First-principles data

(2×2)-O/Ru(0001) (0.25 ML, hcp hollow), surface Ru atom (bonded to H and 9 Ru; 1.2 Å below the adsorbate-free surface's top heavy atom) beside intact adsorbed SiMe4, coverage 0.99 per nm²
functional: r2SCAN+rVV10
bond length Ru-H: 2.00 Å
shortest bond length Ru-Ru: 2.58 Å
longest bond length Ru-Ru: 2.71 Å